PuK3P2S8 in P21/c, No. 14
functional: r²SCAN+rVV10
E(VB) − E(VB−1) in the spin channel of the valence-band maximum: 0.03 eV

MgAg7Zn4 in P-1
functional: r2SCAN meta-GGA
C45: 0.9 GPa
C46: -18.1 GPa
C56: 1.6 GPa